[PBEsol ΔSCF on r²SCAN geometries] amorphous HfO₂ capacitor with TiN(001) electrodes and 5.2 excess O atoms per nm², Ti atom (bonded to 2 O at 1.74 to 1.86 Å and 2 N at 1.96 to 2.00 Å; 1.6 Å from the defect's centre; 1.0 Å outside the electrode's outer plane) at a Ti vacancy (in the electrode's outer plane) in a stack (remark: atoms' shifts narrowly missed their lab check; one small model of the interface; the stack has a lower, rebuilt form; atoms move off their sites): Ti 2p chemical shift relative to the same atom in the absence of the defect = 0.11 eV, Ti 2p ΔBE, initial-state part (with defect minus without, same atom) = -0.55 eV, final-state term of ΔEB(Ti 2p) relative to the same atom in the defect-free model = 0.66 eV